Computed values

half-Heusler MnPtSn [F-43m, No. 216] by PBEsol -> heat of formation -0.27 eV per atom
CaO6PdSe2 [C2/c] by SevenNet-l3i5 (machine-learned potential) -> heat of formation -1.27 eV per atom
MoTi$_4$N$_5$ [I4/mmm, No. 139] by SevenNet-0 (machine-learned potential) -> heat of formation -1.45 eV per atom
ScBN$_2$ [P2$_1$/m, No. 11] by SOGGA (remark: doubtful: it includes the strain energy of another functional's geometry) -> heat of formation -0.59 eV per atom
Cu$_2$Ga$_2$S$_5$ [P6$_3$/mmc, No. 194] by rev-vdW-DF2 -> heat of formation -0.50 eV per atom
LiIn$_2$BiSe$_2$ [I-4m2, No. 119] by r2SCAN -> heat of formation -0.66 eV per atom
Ag$_3$CuSn$_2$ [Amm2, No. 38] by SevenNet-l3i5 (machine-learned potential) -> heat of formation 0.04 eV per atom
In2AlAsN4 [Pm] by LDA (remark: doubtful: it includes the strain energy of another functional's geometry) -> heat of formation -0.45 eV per atom
TaW$_4$Co$_4$ [I4/mmm, No. 139] by PBEsol -> heat of formation 0.14 eV per atom
Y$_2$TiCu$_6$ [P6/mmm, No. 191] by r2SCAN+D3(BJ)-ATM+SOC -> heat of formation -0.07 eV per atom
Al2GaInSb4 [#16] by HSE06 (remark: doubtful: it includes the strain energy of another functional's geometry) -> heat of formation 0.02 eV per atom
ZrTiCoSi$_2$ [I-4m2, No. 119] by SevenNet-l3i5 (machine-learned potential) -> heat of formation -0.72 eV per atom
SrSiV2O8 [P-3m1] by r2SCAN -> heat of formation -2.85 eV per atom
Al$_2$In$_2$PAsSb$_2$ [Amm2, No. 38] by r2SCAN -> heat of formation -0.33 eV per atom
AuFeClBr$_3$ [P1, No. 1] by MACE-MPA-0 (machine-learned potential) (remark: doubtful: it relaxed to a cell whose proportions differ from the given one's by over 8%) -> heat of formation -0.57 eV per atom
Ru8Ag [I4/mmm] by PET-OMat-S (machine-learned potential) -> heat of formation 0.53 eV per atom
YGeNO$_2$ [I2$_1$2$_1$2$_1$, No. 24] by MACE-MPA-0 (machine-learned potential) -> heat of formation -1.89 eV per atom
Hf2Mn2Zn [Immm] by SevenNet-l3i5 (machine-learned potential) (remark: doubtful: it relaxed to a cell whose proportions differ from the given one's by over 8%) -> heat of formation -0.14 eV per atom
Ti$_3$Cu$_5$ [P4/mmm, No. 123] by r2SCAN -> heat of formation -0.10 eV per atom
Cu$_4$CrTe$_3$Se [Cm, No. 8] by MACE-MPA-0 (machine-learned potential) -> heat of formation -0.10 eV per atom
Sc6C [P-31m] by PBEsol -> heat of formation -0.14 eV per atom
alpha-tungsten trioxide [P4/nmm, No. 129] by AM05 -> heat of formation -2.16 eV per atom; vs measured: WO3 (yellow, P21/c): formation enthalpy -840 kJ/mol, or -2.18 eV/atom (298 K)
GeSn$_4$S$_7$Se$_3$ [P3m1, No. 156] by r2SCAN (remark: doubtful: it includes the strain energy of another functional's geometry) -> heat of formation -0.41 eV per atom
Cu$_2$SiP$_2$ [I-42d, No. 122] by mBEEF (remark: doubtful: it includes the strain energy of another functional's geometry) -> heat of formation -0.11 eV per atom